According to HSE06, C on Si's site next to O on C's site in 4H-SiC [P63mc] (4H polytype, charge +1, spin 1/2, on the hexagonal site of C and the quasi-cubic site of Si, about Cs symmetry, nucleus: Si with 4 C at 1.88 to 1.93 Å, 3.04 Å from the atom with the most spin, mean of 2 alike) has a net spin within the atom's Voronoi cell of 0.016 electrons, a s-orbital spin population in the atom's PAW sphere of 0.003 electrons, a p-orbital spin population in the atom's PAW sphere of 0.005 electrons and a d-orbital spin population in the atom's PAW sphere of 0.002 electrons.
According to PBEsol on HSE06 geometries, substitutional Ag in diamond (carbon) (charge +1, spin 1, about C3v symmetry, nucleus: Ag with 12 C at 1.89 to 2.59 Å, part of the defect, 1.89 Å from the atom with the most spin) has a net spin within the atom's Voronoi cell of 0.315 electrons.
At the PBEsol on HSE06 geometries level, a complex of Sr on the Hf site and W on the Hf site in ordered Hf0.5Zr0.5O2 [Pc] (polar orthorhombic phase, Hf and Zr in alternate (001) planes, charge +1, spin 1/2, about C1 symmetry, nucleus: W with 7 O at 1.77 to 2.30 Å, part of the defect, 3.77 Å from the atom with the most spin) (remark: this charge is never the stable one) shows a net spin within the atom's Voronoi cell of -0.001 electrons.
At the r²SCAN on HSE06 geometries level, a complex of Ge on the Al site and Si on the Al site in α-aluminum(III) oxide (charge +1, spin 1/2, about C1 symmetry, nucleus: O with 3 Al at 1.85 to 2.00 Å and 1 Ge at 1.87 Å, 1.87 Å from the atom with the most spin) (remark: this charge is never the stable one) shows a net spin within the atom's Voronoi cell of 0.082 electrons.
At the PBEsol on HSE06 geometries level, Sn on Hf's site next to Y on Hf's site in monoclinic HfO2 [P21/c] (charge +1, spin 1, about C1 symmetry, nucleus: Y with 7 O at 2.20 to 2.38 Å, part of the defect, 2.25 Å from the atom with the most spin) shows a net spin within the atom's Voronoi cell of 0.006 electrons.
At the r²SCAN on HSE06 geometries level, Ga on Si's site next to Pt on Si's site in diamond cubic Si [Fd-3m] (charge 0, spin 1/2, about Cs symmetry, nucleus: Si with 4 Si at 2.35 to 2.36 Å, 5.88 Å from the atom with the most spin, mean of 2 alike) shows a net spin within the atom's Voronoi cell of 0.029 electrons.
At the PBEsol on HSE06 geometries level, Bi on Ge's site next to a vacancy of Ge in diamond-cubic Ge [Fd-3m] (at the measured lattice, charge -2, spin 1/2, about Cs symmetry, nucleus: Ge with 4 Ge at 2.46 to 2.52 Å, 2.52 Å from the atom with the most spin, mean of 2 alike) (remark: probably depends on the cell's size; sensitive to the k-mesh) shows a net spin within the atom's Voronoi cell of 0.043 electrons.
At the HSE06 level, a complex of Al on the Si site and B on the Si site in beta-trisilicon tetranitride (charge -1, spin 1/2, about Cs symmetry, nucleus: Si with 4 N at 1.73 to 1.74 Å, 3.39 Å from the atom with the most spin, mean of 2 alike) shows a net spin within the atom's Voronoi cell of 0.000 electrons and a d-orbital spin population in the atom's PAW sphere of 0.001 electrons.